Calculated properties

r²SCAN+rVV10 predicts that a van der Waals heterostructure of monolayer SnSe2 on polar monolayer Ga2Se3 (α-In2Se3 structure) (1×1 on 1×1 cells, the polar layer strained to fit) (remark: not checked against measurements) has a magnitude of the dipole-induced potential step across an isolated α-In2Se3-type Ga2Se3 layer on this lattice of 1.253 V.